Sn2SSe, two-dimensional crystal by PBE → theoretical band-gap energy 1.0 eV
Ti2TaWN4 [P3m1], point defect O_N (next to 3 Ti and 3 W), 1 in 16 by revPBE+U → DOS within ~0.4 eV of EF 0.383 states/eV per atom